mBEEF gives CsSrP in P4/nmm a volume of 39.7 Å³/atom.
GFN1-xTB (tight binding) predicts that RuCu7 in Fm-3m has a volume of 13.9 Å³/atom.
PET-OMat-S (machine-learned potential) predicts that TiV₃Pb₂Ge₂ in P3m1 has a lowest optical phonon at the zone centre (negative if imaginary) of 52.47 cm⁻¹.
PET-OMat-S (machine-learned potential) gives Zr₃As₄ in I4̄3d a lowest optical phonon at the zone centre (negative if imaginary) of 76.36 cm⁻¹.